Computed values

r²SCAN run on S impurity at the Σ5 (310)[001] symmetric tilt grain boundary in face-centered cubic Rh, one solute atom per 0.91 nm² (remark: not checked against measurements) finished: free-surface segregation energy from a substitutional site in bulk Rh (negative if bound) (solute at its most stable site on either fracture surface) = -4.03 eV